When a surface Al atom (bonded to 3 O, and to C of the adsorbate; 0.2 Å below the adsorbate-free surface's top heavy atom) beside reacted AlMe3 (split into C2H6Al (on Al and O) and CH3 (on Al)) on bare amorphous Al2O3 (coverage 0.90 per nm²) is calculated with HSE06 ΔSCF on r2SCAN+rVV10 geometries (remark: its lab check passed, but had no case like this; one small patch, and a learned potential made the glass; its calibration, in a metal, may not carry over; other products may be lower), the Al 2p3/2 core ionization energy (relative to the vacuum level of the surface with no adsorbate, calibrated using one experimental peak) is 80.33 eV.